Crystal	Space group	Method	Result
trigonal rubidium silver calcium chloride (Rb3Ag2CaCl9)	P-3m1	r2SCAN+rVV10	permittivity at 633 nm (ε1) 0.56; permittivity at 633 nm (ε2) 1.1
rhombohedral lanthanum aluminum germanide (LaAl3Ge3)	R-3	r2SCAN	absorption of a small sphere in water (400 to 700 nm) 7.8 μm²/μm³; absorption of a small sphere in water (700 to 1350 nm) 2.3 μm²/μm³
orthorhombic NiRu5Al6 intermetallic	Immm	r2SCAN	elastic constant (C11) 372 GPa; elastic constant (C12) 152 GPa; elastic constant (C13) 110 GPa; elastic constant (C22) 324 GPa; elastic constant (C23) 159 GPa; elastic constant (C33) 366 GPa
trigonal SrB12Cl12	P31c	r2SCAN	energy above hull 0.0 meV/atom; cohesive energy 4.71 eV/atom; density 2.03 g/cm³
trigonal ordered Ba0.5Ca0.5ZnGa	P-3m1	r2SCAN	formation energy -0.46 eV/atom
rhombohedral sodium thallium lead chloride (Na2TlPbCl6)	R3	r2SCAN+rVV10	hole mass (in the ab plane) 4.0 m_e; hole mass (along c) 14 m_e
HfFeP	P-62m	r2SCAN	plasma frequency 2.09 eV; rms Fermi velocity 2.95 ×10⁵ m/s; resistivity times mean free path 35.3 ×10⁻¹⁶ Ω m²; lowest plasma frequency 1.34 eV; highest plasma frequency 3.08 eV; resistivity times mean free path along best axis 17.1 ×10⁻¹⁶ Ω m²
BaPd2Ge2	Cmcm	r2SCAN	reflectance (450 nm) 40 %; reflectance (550 nm) 45 %; reflectance (633 nm) 52 %; reflectance (650 nm) 53 %